First-principles data

Crystal  Symmetry  Case  Theory  Remark  Ti self-force constant along the softest principal axis [eV/Å²]  on-site force constant of Ti along the intermediate principal axis [eV/Å²]  Maximum principal value of the onsite force-constant tensor Φ_ii of the titanium atom [eV/Å²]
cubic boron arsenide  F-43m  point defect Ti_B, charge -1, 2 unpaired electrons, Ti relaxed off the site, like an interstitial beside a vacancy  DFT (PBEsol)  from a small supercell, whose images affect the defect strongly; sensitive to a small gap between the defect's levels  19.2  22.0  22.0